Computed values

With GGA-PBEsol, we obtain for an Y dopant on a La site in LaAu [#63] (biaxial ε∥ = -0.5% on (001), 12.5% Y) a lattice parameter a of 3.912 angstrom, a length of lattice vector b of 11.31 angstrom, a lattice constant c of 4.728 angstrom, an average bond length at the dopant site (7 nearest neighbors) of 3.074 angstrom and a relative change in volume per atom of -1.325 %.

With PBE+D3(BJ), we obtain for Sb2S3 [R-3m] (under -0.5% of biaxial strain in the (0001) plane) a lattice parameter a of 3.859 angstrom and a lattice constant c of 27.34 angstrom.

With GGA-PBEsol, we obtain for ordered MgGe0.5Si0.5N2 [#7] a lattice parameter a of 5.085 angstrom, a length of lattice vector b of 6.555 angstrom, a lattice constant c of 5.381 angstrom, a density ρ of 3.803 g/cc, an average nearest-neighbor distance ⟨dNN⟩ of 1.859 angstrom and a conventional-cell β of 90.04 deg.

With GGA-PBEsol, we obtain for ordered In0.125Ga0.75Al0.125N [#6] a lattice parameter a of 5.225 angstrom, a length of lattice vector b of 3.210 angstrom, a lattice constant c of 11.18 angstrom and a conventional-cell β of 90.12 deg.